Calculated properties

interstitial O in a-InGaZnO$_4$ at a reduced density of 4.75 g/cm³, local structure when q = 0: peroxide unit, one O bound to Ga/In at 1.91/2.21 Å, the other to Zn/In at 2.06/2.22 Å by HSE06 (relaxed in HSE06) (remark: a learned potential made the glass; not checked against measurements, and a related check on crystals missed; one site in one model; a lower form of another sort isn't counted) -> transition level below conduction band (0/-1) 0.93 eV, transition level below conduction band (-1/-2) 1.33 eV, transition level above valence band (0/-1) 1.38 eV, transition level above valence band (-1/-2) 0.98 eV